First-principles data

[r²SCAN] LaBN2 in P-1, no. 2: highest mode slope = 4.1 cm-1/GPa, highest mode Gruneisen parameter = 0.40, least Gruneisen parameter of modes from 50 cm-1 = -0.12, bulk modulus = 119 GPa
[r2SCAN+rVV10] Ba4TeSe3 in Pmmm, no. 47: highest mode slope = 6.9 cm-1/GPa, highest mode Gruneisen parameter = 1.90, least Gruneisen parameter of modes from 50 cm-1 = -0.4, bulk modulus = 38 GPa